Mg1 O7 S2 (space group P212121, no. 19), start: r²SCAN
functional: GW (G0W0 from r2SCAN)
calculated band-gap energy: 9.81 eV

SrZnH4 (space group P21/m)
functional: GGA-PBEsol
calculated band-gap energy: 2.11 eV

Bi1 F6 K1 Na2 (space group Pmn21, no. 31)
functional: an optimally tuned hybrid with spin-orbit coupling
calculated band-gap energy: 7.82 eV

F1 O7 Ta3 (space group Cmmm, no. 65)
functional: DD-r2SCANH with spin-orbit coupling
calculated band-gap energy: 4.38 eV